DFT results

Within MACE-MPA-0 (machine-learned potential), MnFePtNi5 in P4/mmm (-1% biaxial strain in the (100) plane) is found to have a volume of 11.9 Å³/atom.